{"formula": "IrCr5", "sg": "P4/mmm, #123", "case": "pressure: 2 GPa", "xc": "PBEsol+SOC", "largest orbital moment magnitude on any atom [Bohr magnetons]": 0.011}
{"formula": "Pd3Rh", "sg": "Pmmm, #47", "xc": "PBEsol+SOC", "largest orbital moment magnitude on any atom [Bohr magnetons]": 0.028, "energy difference ΔE with respect to the Pmmn phase [meV/atom]": -55.01}
{"formula": "Co2Ca2O5", "sg": "P4/mmm, #123", "xc": "PBEsol+SOC", "remark": "not the ground state", "largest orbital moment magnitude on any atom [Bohr magnetons]": 0.077}
{"formula": "infinite-layer NiNdO2", "xc": "PBEsol+U+SOC", "remark": "doubtful: the run may have ended in a false, metastable or unconverged electronic or spin state", "largest orbital moment magnitude on any atom [Bohr magnetons]": 1.975}